DFT results

Within r2SCAN meta-GGA, CaY2Se4 [P2/m] is found to have an E_form of -2.22 eV/atom. ordered AgTe0.5S1.5 [#9] was studied in r2SCAN+rVV10, where its E_form equals -0.09 eV/atom. BaErCuSe3 [Cmcm] was studied in HSE06 hybrid DFT, where its E_form equals -1.82 eV/atom. Cd4Te2SeS [#82] was studied in r2SCAN meta-GGA, where its E_form equals -0.66 eV/atom. Within r2SCAN meta-GGA, MgGa2GeN4 [#121] is found to have an E_form of -0.66 eV/atom. Within r2SCAN meta-GGA, Fe3Si2 [#166] is found to have an E_form of -0.18 eV/atom. Within r2SCAN meta-GGA, SrCa3Mg4Si8O24 [#3] is found to have an E_form of -3.19 eV/atom. ScNi2Ge3 [#139] was studied in DFT (PBEsol), where its E_form equals -0.56 eV/atom. Within r2SCAN meta-GGA, Na4Fe3AlO8 [#1] is found to have an E_form of -2.03 eV/atom. Ca2Cd3Sn6 [Cmcm] was studied in r2SCAN meta-GGA, where its E_form equals -0.28 eV/atom. Within r2SCAN meta-GGA, Mg14InBi [#187] is found to have an E_form of -0.04 eV/atom. Within r2SCAN meta-GGA, TiMoN2 [#187] is found to have an E_form of -1.08 eV/atom. Within r2SCAN meta-GGA, FeNiAs [#6] is found to have an E_form of -0.13 eV/atom. Within r2SCAN meta-GGA, SrMn2As2 [I4/mmm] is found to have an E_form of -0.92 eV/atom. Within r2SCAN meta-GGA, ScFe2Si2 [#57] is found to have an E_form of -0.57 eV/atom. Within r2SCAN+U, NiMnF6 [R-3] is found to have an E_form of -2.46 eV/atom. Within HSE06 hybrid DFT, Y2VO5 [#62] is found to have an E_form of -3.39 eV/atom. Li6MoN4 [#137] was studied in r2SCAN+rVV10, where its E_form equals -0.88 eV/atom. Within r2SCAN meta-GGA, Zr2B [R-3m] is found to have an E_form of -0.50 eV/atom. Within r2SCAN meta-GGA, Pt7Cu [Fm-3m] is found to have an E_form of -0.08 eV/atom. Within r2SCAN meta-GGA, Nb2V2CoNi [#38] is found to have an E_form of -0.14 eV/atom. Within r2SCAN meta-GGA, Pr2Ni [#62] (NM calculation) is found to have an E_form of -0.17 eV/atom. Within r2SCAN meta-GGA, ZrRhAs [F-43m] is found to have an E_form of -1.16 eV/atom. Within r2SCAN meta-GGA, NaLiZnS2 [#156] is found to have an E_form of -1.26 eV/atom.